Task: estimate the HSE result for ordered Ga₀.₅Al₁.₅NAs [P3m1, no. 156] (cell parameters taken from GaAl₃N₂P₂).
Answer: calculated band-gap energy 0.00 eV

Task: estimate the r²SCAN+rVV10 result for PtMg₃Si₃Ge₂ [P6̄2m, no. 189] (cell parameters taken from Mg₃PtGa₃Ge₂).
Answer: calculated band-gap energy 0.00 eV

Task: estimate the optPBE-vdW result for MoTi₂ZrGe₂ [P4mm, no. 99].
Answer: calculated band-gap energy 0.00 eV

Task: estimate the HSE result for Hg₄ZnMgSe₄Te₂ [Cm, no. 8].
Answer: calculated band-gap energy 0.71 eV

Task: estimate the vdW-DF-cx result for ZrTe₂S [P2₁/m, no. 11].
Answer: calculated band-gap energy 0.00 eV

Task: estimate the HSE result for ordered GaP₀.₂As₀.₈ [I4̄, no. 82].
Answer: calculated band-gap energy 1.64 eV
In the lab, GaP0.2As0.8 (alloy, F-43m) shows a band gap of 1.65 eV (300 K, direct, electroreflectance).

Task: estimate the TPSS result for ordered Sn₀.₂₅Ge₀.₇₅ [R3m, no. 160].
Answer: calculated band-gap energy 0.00 eV

Q: What does r²SCAN give for half-Heusler SnPdZr (+2% biaxial (111) strain at constant perpendicular cell length)?
A: The calculated band-gap energy is 0.44 eV.